SnMo3Se8 (R-3)
functional: HSE06
density of states within about 0.4 eV of the Fermi level: 0.208 states/eV per atom
spin polarisation near the Fermi level: -0.47 %
largest spin moment on one atom: 1.906 μB

Ti8PbGe3 (Imm2), at 5 GPa
functional: r2SCAN+SOC
density of states within about 0.4 eV of the Fermi level: 0.693 states/eV per atom

tetragonal HfInN<sub>2</sub> (P4/mmm, no. 123)
functional: PBEsol
density of states within about 0.4 eV of the Fermi level: 0.275 states/eV per atom
shear modulus (Hill average): 81.70 GPa
Young's modulus (Hill average): 216.5 GPa
highest zone-centre vibration of the computed cell: 500.2 cm⁻¹
energy of mixing from HfN and InN in the Fm-3m structure: 201.7 meV/atom
Poisson's ratio (Hill average): 0.325

tetragonal Mg<sub>9</sub>InSn<sub>2</sub> (P4/mmm, no. 123), on the lattice of Mg9InGa2
functional: PBEsol
density of states within about 0.4 eV of the Fermi level: 0.371 states/eV per atom